Calculated properties

ZrHfS₃Se (#8) | HSE06@PBE | theoretical minimum direct band gap: 1.492 eV
AlB₂N₃ (#36) | PBE0@PBE | theoretical largest spacing between adjacent energy levels near the Fermi level: 6.340 eV | theoretical ε(lowest unoccupied) − ε(highest occupied): 6.340 eV
orthorhombic CsPbBr3 (Pnma), (010) surface, 9.1 Å film | PBE+D3 | electron affinity (EA): 2.60 eV
TaVWN3 (P-6) | PBEsol | formation enthalpy: -1.01 eV/atom
HfTi₂CN₂ (#139), neutral V_Ti defect, supercell of 30 atoms | PBE | N(E) within ~0.4 eV of E_F: 0.280 states/eV per atom
tetragonal WSi₂, (110) surface plane, film 11.3 angstroms in thickness | PET-OMat-S (machine-learned potential) | surface formation energy: 2.04 J m⁻²
Cd3MgZn4S5Se3 (Cm) | PBE | density ρ: 4.424 g/cc | avg. NN distance r_NN: 2.439 angstrom | lattice parameter a: 27.60 angstrom | unit cell dimension b: 4.054 angstrom | c-axis length: 7.071 angstrom | cell angle beta (conventional cell): 104.5 deg
Ga₂Ta₃ (#127), (100) surface plane, film 10.3 angstroms in thickness | PBEsol | surface formation energy: 2.92 J m⁻²
IrWO₄ (#113) | PBEsol | formation enthalpy: -1.39 eV/atom
LaSiGeTaO₈ (#119) | PBE | bulk modulus B_0: 159 GPa
Mo3Te4Se2, sheet | PBE0@PBE | ionization potential: 5.43 eV
ZrTiN2 (P4/mmm), Hf substituting for Zr, 12.5% Hf | PBEsol | lattice parameter a: 3.117 angstrom | c-axis length: 4.396 angstrom | average bond length at the dopant site (6 nearest neighbors): 2.179 angstrom | ΔV/V (per-atom volumes): -0.301 %
K₄Br₃Cl (#229) | PBE | effective mass of electrons: 0.36 m₀
WTaGe₂Si₂ (#38), (010) surface plane, film 7.0 angstroms in thickness | PBE | workfunction: 4.29 eV
antifluorite Na₂Te | r2SCAN (remark: doubtful: it includes the strain energy of another functional's geometry) | formation enthalpy: -1.11 eV/atom; vs experiment: formation enthalpy = -343.2 kJ/mol
MoWC (#18), neutral V_C defect (next to 4 Mo and 2 W), supercell size: 24 atoms, reference: pure elements | PET-MAD-S 1.6 (machine-learned potential) | formation enthalpy: 1.20 eV
D022 Al₃Nb, (100) surface plane, film 7.7 angstroms in thickness | PBE | workfunction: 4.53 eV
delta-TiH₂ (#225), (111) surface plane, film 12.8 angstroms in thickness | LDA | workfunction: 4.63 eV
CoSc₂ (#140), (101) surface plane, film 4.2 angstroms in thickness | PBE | surface formation energy: 1.23 J m⁻²
Ca₁₂N₄As₃P (#6) | PET-MAD-S 1.6 (machine-learned potential) | bulk modulus B_0: 63 GPa
ZnO, (110) surface slab, thickness ≈ 9 Å, Fe substituted for the outermost Zn | PBEsol | magnetic moment per atom: 0.67 μB/atom
SnS (#62), (010) surface plane, film 8.0 angstroms in thickness | HSE06@PBE | electron affinity (EA): 3.82 eV; vs experiment: SnS (Pnma): electron affinity = 3.65 eV (single crystal, 300 K, XPS and IPES)
AlGaIn₃P₅ (#160), (11-20) surface plane, film 8.1 angstroms in thickness | LAK | theoretical minimum direct band gap: 2.186 eV
CdZnS₂ (#115) | PBEsol+D3(BJ) | polycrystalline shear modulus in the Voigt-Reuss-Hill approximation: 23.50 GPa | isotropic Young's modulus in the Voigt–Reuss–Hill (VRH) scheme: 64.68 GPa | alloy formation enthalpy from the F-43m parent compounds CdS and ZnS: 12.85 meV/atom | Voigt-Reuss-Hill Poisson ratio ν_VRH: 0.376 | speed of sound (longitudinal, polycrystalline): 4.981 km/s | transverse elastic wave velocity in the polycrystal: 2.219 km/s
WNb₇ (#229) | MACE-MPA-0 (machine-learned potential) | V/N: 17.9 Å³ per atom
GeSi₃ (#148) | PBE | lattice parameter a: 9.574 angstrom | c-axis length: 5.833 angstrom
Ba2ZrSnO6 (P4/mmm), Cl substituting for O (next to 1 Sn and 1 Zr), 1 in 24 | HSE06+D3(BJ) (remark: doubtful) | total magnetic moment per cell: 0.250 μ_B | largest atomic spin magnetic moment: 0.022 μ_B
In₂Cu₂STe₂Se (#1) | PBE+U (remark: doubtful: it includes the strain energy of another functional's geometry) | alloy formation enthalpy from the C2 parent compounds Cu₂In₂SSe₃ and Cu₂In₂STe₃: 3.258 meV/atom
La3AgGeS7 (P63) | r2SCAN | formation enthalpy: -1.78 eV/atom
AlGaPSb (#160), (11-20) surface plane, film 8.2 angstroms in thickness | PBE | theoretical minimum direct band gap: 1.177 eV
PdSeS (#14), Br_S defect, 1/8 substitution | LDA (remark: doubtful: it includes the strain energy of another functional's geometry) | substitution energy: 0.12 eV
Ga₂In₃As₃Sb₂ (#160) | r2SCAN | V/N: 28.8 Å³ per atom